{"compound": "Na2NbN2", "space_group": "R-3m", "method": "r2SCAN+rVV10", "enthalpy of formation [eV atom⁻¹]": -0.77}
{"compound": "CaDy14SnS24", "space_group": "R3", "method": "r2SCAN meta-GGA", "enthalpy of formation [eV atom⁻¹]": -2.22}
{"compound": "Tl2Mg2O5", "space_group": "P63/mmc", "method": "r2SCAN meta-GGA", "enthalpy of formation [eV atom⁻¹]": -1.60}
{"compound": "LuB", "space_group": "P6/mmm", "method": "r2SCAN+rVV10", "enthalpy of formation [eV atom⁻¹]": -0.49}
{"compound": "CaLaAgSeS2", "space_group": "Pnma", "method": "r2SCAN meta-GGA", "enthalpy of formation [eV atom⁻¹]": -1.79}
{"compound": "Co5CdIn10", "space_group": "P2/m", "method": "r2SCAN meta-GGA", "enthalpy of formation [eV atom⁻¹]": 0.03}
{"compound": "Hf4C3F2", "space_group": "P-3m1", "method": "r2SCAN+D4", "enthalpy of formation [eV atom⁻¹]": -1.84}
{"compound": "LaScNi2Bi2", "space_group": "P-4m2", "method": "r2SCAN meta-GGA", "enthalpy of formation [eV atom⁻¹]": -0.66}
{"compound": "LaNb3O6", "space_group": "P6322", "method": "HSE06 hybrid DFT", "enthalpy of formation [eV atom⁻¹]": -2.87}
{"compound": "Sr2La3B24H4", "space_group": "I4/mmm", "method": "r2SCAN meta-GGA", "enthalpy of formation [eV atom⁻¹]": -0.58}
{"compound": "KBaCeSbO6", "space_group": "F-43m", "method": "r2SCAN meta-GGA", "enthalpy of formation [eV atom⁻¹]": -2.67}
{"compound": "NiAs-type PtBi", "space_group": "P63/mmc", "method": "r2SCAN meta-GGA", "enthalpy of formation [eV atom⁻¹]": -0.28}
{"compound": "Ti3In", "space_group": "I4/mmm", "method": "r2SCAN meta-GGA", "enthalpy of formation [eV atom⁻¹]": -0.20}
{"compound": "YMg5Al9C10", "space_group": "P1", "method": "HSE06 hybrid DFT", "enthalpy of formation [eV atom⁻¹]": -0.14}
{"compound": "La3B15H2", "space_group": "I4/mmm", "method": "r2SCAN meta-GGA", "enthalpy of formation [eV atom⁻¹]": -0.60}
{"compound": "K4Ca(CN2)3", "space_group": "R-3m", "method": "r2SCAN meta-GGA", "enthalpy of formation [eV atom⁻¹]": -0.73}